We ran RPBE//r²SCAN+rVV10 on the reaction O-Sc(C5H5)2* + H2O → O-Sc(C5H5)(OH)* + CpH (co-reactant's ligand exchange; following O-H* + ScCp3 → O-Sc(C5H5)2* + CpH; the grafted Sc is bonded to one O and one OH of the surface) on α-cristobalite SiO2(101) with a single-silanol surface concentration of 4.9 × 10¹⁴ cm⁻² (lateral cell size 1.63 nm²) (remark: r2SCAN+rVV10 missed its lab check on barriers) and found that its E_a (from the adsorbed state) is 0.97 eV, its E(TS) − E(separated reactants) is 0.08 eV and its E_a,rev (from adsorbed products) is 0.44 eV.